Computed values

compound  symmetry  method  cell volume per atom [Å³/atom]
hexagonal TmCuO2  P63/mmc  r2SCAN meta-GGA  14.5
rhombohedral Pb7Bi2Te10  R-3m  r2SCAN meta-GGA  35.6
orthorhombic Ba3MgS3Cl2  Pnma  r2SCAN+rVV10  28.3
rhombohedral Rh4P3Te5  R3  r2SCAN meta-GGA  19.7
monoclinic KBaNiF7  P21/m  r2SCAN+U  15.2
hexagonal Laves phase GdRu2  -  r2SCAN meta-GGA  17.9
orthorhombic Tl2CuPS4  C222  rev-vdW-DF2  21.8
trigonal RbAl(SO4)2  P-3m1  r2SCAN meta-GGA  14.4